Computed values

Crystal & Space group & Case & Theory & Remark & Result \\
\hline
Cl-terminated Si(001)-(2×1) except at the reaction site & - & reaction SbCl3(g) → SbCl2* + Cl* (dissociative adsorption) at the two atoms of one dimer (bare Si and bare Si), 2.36 nm² surface cell & HSE06-D3(BJ)//r2SCAN+rVV10 & not checked against measurements & binding energy before reaction (negative if bound) -0.64 eV; reaction energy with the separated reactants as the zero of energy, to the product -2.89 eV \\
IrSi & Pnma, orthorhombic & diffusion of interstitial nitrogen, along [100], the slowest diffusion direction & RPBE + harmonic transition-state theory on rescaled r2SCAN geometries and vibrations & not checked against measurements; reaching this path from the most stable site may cost more & log10 of the diffusion coefficient in m²/s at 100 °C -24.6; log10 of the diffusion coefficient in m²/s at 400 °C -16.3; log10 of the diffusion coefficient in m²/s at 800 °C -12.4; activation energy for diffusion from the Arrhenius slope at 400 °C 1.38 eV; log10 D_0 (D_0 in m²/s, T = 400 °C) -5.9 \\
a-InGaZnO₄ & - & Zn atom (neighbours O at 1.94, 2.00, 2.03 and 2.09 Å; H at 1.72 Å; nearest metal Zn at 2.85 Å; 1.72 Å from the defect) at interstitial H (charge 0; as H on metal; nearest metals Zn at 1.7 Å, In at 2.1 Å, In at 2.7 Å, In at 3.1 Å and Ga at 3.3 Å) & HSE06 on r2SCAN geometries & a learned potential made the glass; the structure isn't a minimum in HSE06; this form is never the stable one in HSE06 & s-like net spin within the atom's PAW radius -0.007 electrons; p spin population ρ_p inside the atom's PAW sphere -0.001 electrons; l = 2 spin population in the atom's PAW augmentation sphere 0.063 electrons \\
amorphous SiO₂ bearing 4.1 silicon-bound CH₃ groups per square nanometer & - & O atom (bonded to O and Si of the surface) of adsorbed atomic O, at a coverage of 0.69/nm² & r2SCAN ΔSCF on r2SCAN+rVV10 geometries & not checked against measurements; one small patch, and a learned potential made the glass; at best metastable, as a reacted form is lower; a bond of the surface opens; less sure, as electrons probably drifted into a level that the hole pulls down & O 1s XPS peak shift in binding energy, referenced to O with 2 bonded H neighbours in H₂O vapour -1.74 eV; final-state term of ΔBE(O 1s) vs. gas-phase H₂O (reference O bonded to 2 H) -3.00 eV \\
the gas-phase dissociation FNO⁺ (in loosely held pieces) → NF⁺ + O & - & - & ωB97M-V//ωB97X-D3(BJ) & not checked against measurements & dissociation energy at 0 K 6.12 eV \\
polar orthorhombic (Pca21) Hf₀.₅Zr₀.₅O₂ with Mg on 6.25% of the cation sites and compensating vacancies on 3.12% of the O sites & - & zero stress, single Hf₁₅Zr₁₅Mg₂O₆₂ SQS, single domain, axis 1 ∥ long axis, axis 3 ∥ P (fluorite reference) & LDA & not checked against measurements & e33 -0.85 C/m²; e31 -0.13 C/m²; e32 -1.03 C/m²; e15 0.11 C/m²; e24 0.83 C/m² \\
interstitial hydrogen in amorphous indium gallium zinc oxide (In:Ga:Zn = 1:3:6) & - & - & HISS & a learned potential made the glass; the activation energy is too high, to judge by measurements & standard deviation over samples of the long-range migration barrier from the deepest site, charge +1 0.11 eV \\
interstitial fluorine at the Σ3 (111)[1-10] symmetric tilt GB in RuAl (CsCl structure type) & - & 0.62 nm² per solute atom & PBEsol & not checked against measurements & ΔE_seg for the preferred segregation site, vs an interstitial site in bulk RuAl (<0 = bound) -2.63 eV \\
amorphous InGaZnO_x (In/Ga/Zn molar ratio 1/1/4) & - & Zn atom (bonded to 4 O; 3.50 Å from the defect) at an O vacancy holding two H (charge +2; as one H on metal and a hydroxyl; the missing O was bonded to 1 In and 3 Zn; nearest metals Zn at 1.9 Å, Zn at 2.0 Å, Zn at 2.4 Å, In at 2.6 Å and Ga at 3.1 Å) & r²SCAN & such values missed their lab check; a learned potential made the glass & QCC C_Q for Zn-67 19.2 MHz; quadrupolar asymmetry 0.81 \\
pristine cobalt (0001) substrate & - & surface Co atom (bonded to H and 9 Co; level with the adsorbate-free surface's top heavy atom; one of 4 alike) beside reacted SiH3(NiPr2) (split into C6H15NSi (on Co) and 2 × H (on Co)), at a coverage of 1.19/nm² & RPBE ΔSCF on r2SCAN+rVV10 geometries & its lab check passed, but had no case like this; other products may be lower; about the mean of a spin-split line & Co 2p3/2 CLS relative to the substrate component -0.10 eV \\
Al_3 on O-terminated TiN(111), O filling every site of the next N layer & - & prior to any reaction with the substrate & r2SCAN+rVV10 & this method missed its lab check; an idealized termination & energy of the heaped or upright form less the flat-lying form 0.37 eV \\
single Pt atom on freestanding pristine monolayer InSe & - & - & RPBE on r2SCAN+rVV10 geometries & not checked against measurements; a trap on the path costs more to leave & trans-sheet penetration energy barrier measured from the as-landed position 0.77 eV \\
gaseous SiHClBr2 & - & name: dibromochlorosilane & ωB97M-V//ωB97X-D3(BJ) & - & Br 4p character of the orbital vacated on vertical ionization 94 %; Cl 3p character of the orbital vacated on vertical ionization 5 %; root-mean-square radius of the orbital emptied on vertical ionisation 2.2 Å \\
fragmentation of a free Ni(NH₂) molecule into Ni⁺ + NH₂⁻ by inelastic electron scattering & - & - & r2SCAN-D4//ωB97X-D3(BJ) & not checked against measurements; the double hybrid and the other functionals disagree & 0 K thermochemical limit for the reaction 10.55 eV \\
gas-phase reaction MoF6 + C6H5OH → Mo(OC6H5)F5 + HF & - & second reactant: a molecular model of a phenolic hydroxyl; surface modeled: an oxidised carbon mask, or a resist & ωB97M-V//ωB97X-D3(BJ) & not checked against measurements & enthalpic barrier at 298 K from infinitely separated reactants along the singlet reaction path 52.1 kJ/mol \\
cation-deficient wurtzite ZnO with 6.25% of cation sites vacant to compensate La on 12.5% of cation sites & - & σ = 0, single SQS configuration, Zn₃₉La₆O₄₈ & LDA & not checked against measurements; the cell is held, and may deform if free & ε_11^S (static, ⊥ c) 13.64; static dielectric tensor component ε_33 at fixed strain 12.80 \\